{"compound": "TiCrC2", "space_group": "R3m", "method": "r2SCAN", "electronic DOS in a window of about ±0.2 eV centered on the Fermi energy [states/eV per atom]": 0.070}
{"compound": "AlHf4N4", "space_group": "I4/m", "system": "external pressure of 16 GPa", "method": "PBEsol", "electronic DOS in a window of about ±0.2 eV centered on the Fermi energy [states/eV per atom]": 0.380}
{"compound": "NiCuN", "space_group": "P4/nmm", "system": "external pressure of 12 GPa", "method": "HSE06", "remark": "doubtful: it relaxed to a cell whose proportions differ from the given one's by over 8%", "electronic DOS in a window of about ±0.2 eV centered on the Fermi energy [states/eV per atom]": 0.267}
{"compound": "Ti2NiAu", "space_group": "P4mm", "method": "HSEsol", "electronic DOS in a window of about ±0.2 eV centered on the Fermi energy [states/eV per atom]": 0.468, "average electron speed at the Fermi level [10⁵ m/s]": 4.331, "modulus of rigidity (Hill average) [GPa]": 71.71, "VRH-averaged elastic modulus E [GPa]": 189.1, "elastic stiffness coefficient c11 [GPa]": 237.0, "elastic stiffness coefficient c12 [GPa]": 133.8}